Calculated properties

HSE06 on r²SCAN geometries gives an H atom (neighbours Zn at 1.66 Å (which has 3 O), Zn at 1.76 Å (4 O), Zn at 2.22 Å (4 O); nearest O at 2.39 and 2.55 Å) at interstitial H (charge -1; as H on metal; nearest metals Zn at 1.7 Å, Zn at 1.8 Å, Zn at 2.2 Å, Zn at 2.7 Å and Zn at 2.7 Å) in amorphous In-Zn-O with In:Zn = 1:5 (remark: such values missed their lab check, which had only other elements; a learned potential made the glass; usually not the lowest form at this charge) a NQCC C_Q for ²H of 0.049 MHz and an EFG asymmetry parameter η of 0.66. r²SCAN+rVV10 gives a bilayer of GaSe-type Ga2SeTe (Te-Ga-Ga-Se from the bottom) on ZrSe2 with its upper layer shifted 5/6 of the cell's long diagonal from AbC CaaC stacking (sites lettered from the bottom, anions in capitals, strained to a common lattice, AbC AbbA is at 1/3) (remark: not checked against measurements; rough, as the gap is nearly or fully closed) an energy relative to AbC AbbA stacking of 51.42 meV per unit cell, an interlayer spacing d (between the facing atomic planes) of 3.690 Å and an electrostatic potential offset between vacuum plateaus (top minus bottom) of -193.8 mV. r²SCAN predicts that a Zn atom (bonded to 4 O and 1 H; to 5 O without the defect; 2.23 Å from the defect) at interstitial H (charge -1; as H on metal; nearest metals Ga at 1.6 Å, Zn at 2.2 Å, Zn at 2.8 Å, Ga at 2.9 Å and Ga at 3.0 Å) in amorphous Ga-Zn-O with Ga:Zn = 5:1 (remark: such values missed their lab check; a learned potential made the glass; usually not the lowest form at this charge) has a zinc-67 quadrupolar coupling C_Q of -26.9 MHz and an EFG asymmetry parameter η of 0.29. rev-vdW-DF2 predicts that solid Al(hmds)2(C7H13N)H (C7H13N has SMILES C1CN2CCC1CC2) (molecular crystal, space group P-1, 2 formula units per primitive cell, hypothetical packing copied from the Ga analogue) has an average Al-N bond distance of 1.928 Å, a min. intermol. H-H dist. of 2.08 Å, a shortest C···H contact between neighbouring molecules of 2.71 Å and a min. intermol. C-C dist. of 3.58 Å. r²SCAN+rVV10 predicts that the reaction Al(acnac)* + 2 F* → Al vacancy + AlF2(acnac)(g) (acnac = 4-iminopent-2-en-2-olate) at a top Al atom (originally bonded to 3 F and 3 O) on fluorinated α-phase Al2O3(0001) with 10.2 F per square nanometre (restructured surface, 1.37 nm² supercell) (remark: not checked against measurements; the surface has many rebuilt forms, and lower ones may exist) has a desorption energy of the volatile etch product of 5.59 eV. r²SCAN+rVV10 predicts that the reaction O-H* + SnMe(NMe2)3 → O-SnMe(NMe2)2* + HNMe2 (first ligand exchange) on OH-covered a-InGaZnO4 with 6.9 OH sites per nm² (1.16 nm² surface cell) (remark: one patch of a glass that a learned potential made) has a position of the slab's highest filled level on the vacuum scale prior to the reaction step of -5.87 eV, a position of the initial slab's lowest empty electronic state relative to E_vac of -4.00 eV, a slab HOMO energy vs. vacuum after reaction (any gas-phase product removed) of -4.58 eV and a post-reaction slab LUMO (vs. vacuum, any volatile product removed) of -3.65 eV. HSE06 gives interstitial H near the interfaces of the ZrO2/SiO2/Si(001) structure (at 0.4 Å from interface 2 into a-ZrO2 (first SiO2/a-ZrO2 interface), q = +1: bonded to 1 O, q = -1: bonded to 2 Zr) (remark: one site in one model; the H stays a proton, with its electrons on the stack's own atoms) a total spin magnetization in charge state 0 of 1 μ_B, a closest-neighbor bond length of the H atom, to O, charge state 0 of 0.975 Å, an atomic charge of H in the intrinsic atomic orbital basis, charge state 0 of 0.39 e and a largest Hirshfeld atomic magnetic moment, on Zr, in charge state 0 of 0.37 μ_B. HSE06 on r²SCAN+rVV10 geometries gives scandium-doped Hf0.5Zr0.5O2 in the polar Pca2_1 phase, Sc on 12.5% of cation sites with compensating V_O on 3.12% of O sites (film constrained in plane to the (001) net of the polar phase, biaxially strained by 0%, own lowest-energy orientation, alloy modeled by one Hf14Zr14Sc4O62 SQS) (remark: not checked against measurements) an energy relative to the polar orthorhombic Pca2_1 film of 0.0 meV per formula unit. HSE06 gives a palladium interstitial defect in antimonselite (Sb2Se3) (each chemical potential set to the energy per atom of the pure element) (remark: a lower state may be missing; a hybrid suits this metal reservoir poorly; not checked against measurements) a defect formation energy with EF halfway between the VBM and CBM of 0.15 eV, a stable charge state q at midgap EF of 0.00 e, a charge-state +4 formation energy (EF at the VB maximum) of -1.50 eV, a charge-state +2 formation energy (EF at the VB maximum) of -1.13 eV, a charge-state 0 formation energy (EF at the VB maximum) of 0.15 eV and a charge-state -2 formation energy (EF at the VB maximum) of 2.24 eV. r²SCAN+rVV10 predicts that the band of the bend of SiH bonded to three Si (4 modes per cell) at the reacting site after the step AsH3(g) → AsH2* + H* (at two bonded surface atoms (bare Ge and bare Ge)) on (110)-oriented silicon with hydrogen surface termination outside the reaction site (1.3 nm² supercell) (remark: the product may have lower forms) has an intensity-weighted average harmonic wavenumber of 633 cm^-1 and a harmonic frequency with H replaced by D of 472 cm^-1. RPBE//r²SCAN+rVV10 predicts that the etch step (*GeH)(*Si)2SiH + Cl2(g) → (*GeH)(*Si)SiHCl + *SiCl (Cl2 breaking the Si-Si back bond) on Si0.5Ge0.5(100)-(2×1), with one H on each dimer atom (at the Si that starts bonded to H at 1.49, Si at 2.35, Si at 2.36 and Ge at 2.46 Å, whose 2.36 Å bond breaks, 1.22 nm² cell) (remark: not checked against measurements; one random arrangement of the alloy) has a pre-reaction adsorption energy (negative = favorable) of 0.07 eV and a product energy relative to the separated reactants of -1.37 eV. HSE06 on r²SCAN geometries predicts that a recoiling In atom in InGaAs2 (CuAu-ordered zinc blende structure, bonded to 4 As, 144-atom cell at 0 K, kicked about 3° off [-1-1-1], 67° from pointing at a bonded neighbour, on a line that passes 2.1 Å from the As atom 4.3 Å ahead, one trajectory after a recoil of 9.09 eV) (remark: not checked against measurements) has a stored energy E_stored of the displacement damage after structural relaxation of 5.01 eV. r²SCAN+rVV10 with HSE06 band edges predicts that gold at the zinc position in ordered Mg0.5Zn0.5Se (P-4m2) (chemically ordered alloy) (remark: this method missed its lab check) has a most positive thermodynamically stable charge state of 1 e and a lowest value of q among the stable charge states of -1 e. optB88-vdW//rev-vdW-DF2 predicts that the reaction MoF4* → MoF3* + F* on Si-terminated Mo3Si(110) precovered with 17.7 Si per nm² (1.35 nm² cell) (remark: the same calculation in rev-vdW-DF2 missed its lab check on clean surfaces' barriers; the surface itself rearranges; the search may have missed a lower arrangement of the layer; no saddle, as the path falls straight to the products; the top lies below the separated reactants or products) has a peak energy of the proposed reaction pathway with respect to the adsorbed reactant of -0.18 eV. rev-vdW-DF2 predicts that the elementary step Ni(C2H5)Cl* + * → Ni(C2H4)Cl* + H* on NiAl(100) with Al termination (remark: this method missed its lab check; the barrier may be too low, as DFT didn't follow the whole path) has a reaction barrier measured from the adsorbed reactant of 0.33 eV. r²SCAN gives arsenic at the germanium position paired with antimony at the germanium position in argutite (GeO2) (charge state 0) (remark: such values missed their lab check) a Ge 2p EB(defective) − EB(pristine) in the initial-state picture for an atom 4.3 Å from the defect centre of -0.14 eV and a Ge 2p EB(defective) − EB(pristine) in the initial-state picture for an atom 4.4 Å from the defect centre of 0.14 eV. PBEsol gives Sb in place of Si at the coincidence heterointerface of tetragonal MoSi2(110) and N-terminated 2H (wurtzite) AlN(000-1) (A = 0.71 nm² per solute, coincidence lattice of 4:9 surface meshes, azimuthal rotation 0.1°, AlN strained by -2.8% and -3.1%) (remark: not checked against measurements; an idealized interface, with no sites tried inside the AlN) a segregation energy at the most stable site, relative to a substitutional site in bulk MoSi2 (negative = favorable segregation) of -1.09 eV. HSE06 ΔSCF on r²SCAN+rVV10 geometries gives a Ru atom (in O4Ru; bonded to 4 O) of reacted RuO4 (turned into CH3O4Ru (with CH3 from the slab, on Si)) on α-cristobalite SiO2(101) with 4.9 Si-CH3 per nm² (coverage 0.61 per nm²) (remark: not checked against measurements; other products may be lower; less sure, as electrons probably drifted into a level that the hole pulls down; less sure for a transition metal in a compound) a XPS chemical shift of Ru 3d5/2 vs. Ru bonded to 4 O in RuO4(g) of -4.42 eV. optB88-vdW//rev-vdW-DF2 gives RhCl* on Rh(100) (remark: the same calculation in rev-vdW-DF2 missed its lab check) an E_form (ref. Rh(s), HCl(g), H2(g)) of -0.59 eV. ωB97M-V/SMD//B3LYP-D4 predicts that the third transition state in the aqueous cleavage of the Si-C bond of SiF3-C6H5 (a cluster model of a low-k film, as made or after a plasma) by OH⁻ (3 further explicit waters, etchant at 1 mol/L, associative path; at this point: Si-C breaks and H transfer) has a Si-C Wiberg bond order (bond to the leaving group) of 0.34, an IAO atomic charge at the Si centre of 1.92 e and an IAO charge on the leaving C of -0.41 e. rev-vdW-DF2//r²SCAN+rVV10 gives SiH2Cl2 on unpassivated InAs(110) (coverage 0.64 per nm², reacted: split into SiH2Cl (on As) and Cl (on In), 1 Si-Cl bond opened) (remark: the same calculation in r2SCAN+rVV10 missed its lab check; other products may be lower) an energy of reactive adsorption from the gas phase, negative for exothermic adsorption of -0.59 eV. r²SCAN+rVV10 predicts that one HF molecule in BSG oxide with a 4:15 B-to-Si atomic ratio (simulation cell Si30B8O72) (at one cell's bottleneck, in a ring of 6 Si, 2 B and 8 O atoms, centred 2.03 Å from the nearest atom of the undisturbed glass, closest contact H to O 1.54 Å, at the transition state) (remark: the glass is a bond-switching model) has a guest harm. vib. freq. (highest, glass fixed) of 3400 cm^-1, a harmonic vibrational frequency of the guest's 2nd highest mode with the glass atoms frozen of 890 cm^-1, a 3rd highest harmonic vibrational wavenumber of the guest in the rigid glass of 690 cm^-1, a 4th highest harmonic vibrational wavenumber of the guest in the rigid glass of 330 cm^-1 and a 5th highest harmonic vibrational wavenumber of the guest in the rigid glass of 160 cm^-1. r²SCAN+rVV10 gives antipolar orthorhombic (Pbca) ZrO2 with Ga on 6.25% of the cation sites and compensating vacancies on 1.56% of the O sites (clamped to the polar phase's (001) plane at +2% biaxial strain, in its own lowest orientation, one quasi-random Zr30Ga2O63 cell) an average effective coordination number of Ga of 4.8, an average first-shell bond length of Ga of 1.987 Å, an average effective coordination number of Zr of 6.7, an average first-shell bond length of Zr of 2.157 Å, an average effective coordination number of O of 3.3 and an average first-shell bond length of O of 2.144 Å. rev-vdW-DF2 predicts that HI on Ir(111) with 2.9 preadsorbed CH2CHCH2 per nm² (1.03 nm² surface supercell) (remark: this method missed its lab check on clean surfaces; an adsorbed state may be short-lived) has a binding energy to the surface (negative if bound) of -0.66 eV and a change in adsorption energy relative to the clean surface (positive = weaker binding) of 0.05 eV.